DFT results

With r²SCAN, we obtain for Nb2B3 in Cmcm a relative change in cell parameter a (%) for a relative volume change of 1% of 0.37, a per cent change in b-axis length for a unit-cell volume change of 1 per cent of 0.33 and a Δc/c (%) per 1% ΔV/V of 0.31.

Calculations on LiHoSe2 in R-3m with r²SCAN (remark: without LO-TO splitting) yield a highest phonon wavenumber at q = 0 (without LO–TO splitting) of 251 cm^-1.